First-principles data

Task: estimate the AM05 result for Cs4RbAgO2Te (P4/mmm) (remark: doubtful: it includes the strain energy of another functional's geometry).
Answer: enthalpy of mixing ΔH_mix from the P4/mmm end members Cs5AgO2Te and Rb5AgO2Te 5.944 meV/atom

Task: estimate the HSE06 result for tetragonal AgRb4CsO2Te (No. 123) (remark: doubtful: it includes the strain energy of another functional's geometry).
Answer: enthalpy of mixing ΔH_mix from the P4/mmm end members Cs5AgO2Te and Rb5AgO2Te 2.002 meV/atom